Computed values

crystal	method	result
a hole in rutile SnO2 at strains of +2% and −1%	PBEsol+U	self-localization energy 1.08 eV; migration barrier 0.497 eV; optical trap depth 2.56 eV
hole carrier in MgO with applied lattice strains of +1% and −1%	HSE with exact exchange tuned to Koopmans' condition for each design	self-localization energy 0.349 eV; migration barrier 0.111 eV; residual energy after hole removal 0.000 eV